[AM05] Rb2Cu2HfS4 (C222): volume = 23.6 Å^3/atom
[PET-OMat-S (machine-learned potential)] VNi5 (C2/m), +0.5% uniaxial strain along [001]: volume = 11.0 Å^3/atom